DFT results

With PBEsol (partly with r²SCAN force constants) + T-matrix and Boltzmann transport, we obtain for a Hf dopant on a Si site in 3C-SiC (neutral defects at 1e20 cm⁻³) (remark: the same calculation in r2SCAN missed its lab check; from a small supercell, whose images affect the defect strongly) a lattice thermal conductivity at 300 K (with only the defect's mass change) of 167 W/(m K) and a lattice thermal conductivity at 300 K (with only the defect's force-constant change) of 275 W/(m K).
Calculations on Zr on In's site in ZnInGaO4 (R3m) (ordered model, charge +1, no free-carrier scattering, 1e20 defects/cm³, averaged over directions) with HSE06 (partly with r²SCAN force constants) + T-matrix and Boltzmann transport (remark: the same calculation in r2SCAN missed its lab check on dopants that give free carriers; the change in the bonds probably reaches beyond the atoms calculated; the real, disordered material conducts heat much less well) yield a lattice thermal conductivity at 300 K (with only the defect's mass change) of 25.2 W/(m K).
Calculations on P on Al's site in α-Al2O3 (R-3c) (neutral, 1e20 defects/cm³, averaged over directions) with HSE06 (partly with r²SCAN force constants) + T-matrix and Boltzmann transport (remark: the same calculation in r2SCAN missed its lab check) yield a lattice thermal conductivity at 300 K (with only the defect's mass change) of 37.2 W/(m K) and a lattice thermal conductivity at 300 K (with only the defect's force-constant change) of 30.3 W/(m K).
Calculations on a Pt dopant on a Ga site in GaN (neutral charge state, spin moment 3 μB, defect density 1×10²⁰ cm⁻³, orientationally averaged) with r²SCAN + T-matrix and Boltzmann transport (remark: this method missed its lab check; leaves out scattering by the defect's spin or reorientation) yield a lattice thermal conductivity at 300 K (free paths limited by boundaries to 20 nm) of 16.9 W/(m K), a lattice thermal conductivity at 300 K (free paths limited by boundaries to 100 nm) of 36.2 W/(m K) and a lattice thermal conductivity at 300 K (free paths limited by boundaries to 1000 nm) of 60.1 W/(m K).
Calculations on the nitrogen monovacancy (V_N) in AlN (q = +1, without phonon-carrier scattering, orientational average) with PBEsol (partly with r²SCAN force constants) + T-matrix and Boltzmann transport (remark: the same calculation in r2SCAN missed its lab check on dopants that give free carriers; the defect's scattering is probably a little low; a lower structure may have been missed; this charge state may not be the stable one) yield a lattice thermal conductivity at 300 K (1e17 defects/cm³) of 312 W/(m K), a lattice thermal conductivity at 300 K (1e18 defects/cm³) of 308 W/(m K), a lattice thermal conductivity at 300 K (1e19 defects/cm³) of 275 W/(m K), a lattice thermal conductivity at 300 K (1e20 defects/cm³) of 167 W/(m K) and a lattice thermal conductivity at 300 K (1e21 defects/cm³) of 64.9 W/(m K).
With PBEsol (partly with r²SCAN force constants) + T-matrix and Boltzmann transport, we obtain for a N dopant on an O site in β-Ga2O3 (threefold-coordinated O site with two tetrahedral Ga neighbors, -1 charge state, free-carrier scattering neglected, defect concentration 1×10²⁰ cm⁻³, directionally averaged) (remark: the same calculation in r2SCAN missed its lab check on dopants that give free carriers) a lattice thermal conductivity at 300 K (with only the defect's mass change) of 17.0 W/(m K).
Calculations on interstitial Li in zinc-blende GaAs (F-43m) (charge +1, no free-carrier scattering, 1e20 defects/cm³) with r²SCAN + T-matrix and Boltzmann transport (remark: this method missed its lab check on dopants that give free carriers; the defect's scattering is probably a little low) yield a lattice thermal conductivity at 300 K (with only the defect's force-constant change, as if it had no mass) of 35.8 W/(m K).
With r²SCAN + T-matrix and Boltzmann transport, we obtain for Al on a lattice site in Si (-1 charge state, excluding phonon scattering by free carriers) (remark: this method missed its lab check on dopants that give free carriers) a lattice thermal conductivity at 300 K (1e17 defects/cm³) of 165 W/(m K), a lattice thermal conductivity at 300 K (1e18 defects/cm³) of 164 W/(m K), a lattice thermal conductivity at 300 K (1e19 defects/cm³) of 161 W/(m K), a lattice thermal conductivity at 300 K (1e20 defects/cm³) of 136 W/(m K) and a lattice thermal conductivity at 300 K (1e21 defects/cm³) of 83.7 W/(m K).